First-principles data

## CaSn₂F₆ (C2/c)
DFT (r2SCAN) results
Ca phonon band center: 212 cm^-1
Sn phonon band center: 124 cm^-1
F phonon band center: 255 cm^-1

## PdSb2F12 (P-1)
r2SCAN with spin–orbit coupling results
remark: The undoped crystal's own electrons and holes change the coefficient by 10 μV/K or more up to 10¹⁹ per cm³ at 600 K and up to 10²⁰ at 900 K, and the second set's often at heavier doping and lower temperature too. Those values, of which some even have their sign reversed, hang on the gap, and on giving electrons and holes the same relaxation time. r2SCAN usually makes a gap too narrow. HSE06 gives these bands a gap of 2.87 eV; The holes are so heavy that they may hop rather than move in bands, which the calculation assumes
ratio of electrical conductivity to relaxation time along the highest-conductivity axis at 600 K without doping: 0.0076 ×10¹⁸ per Ω m s
ratio of electrical conductivity to relaxation time along the highest-conductivity axis at 900 K without doping: 0.14 ×10¹⁸ per Ω m s
relaxation-time-normalized conductivity at 600 K (undoped, second-highest principal value): 0.0011 ×10¹⁸ per Ω m s
relaxation-time-normalized conductivity at 900 K (undoped, second-highest principal value): 0.017 ×10¹⁸ per Ω m s
smallest eigenvalue of the σ/τ tensor at zero doping and 600 K: 8.4e-05 ×10¹⁸ per Ω m s
smallest eigenvalue of the σ/τ tensor at zero doping and 900 K: 0.0012 ×10¹⁸ per Ω m s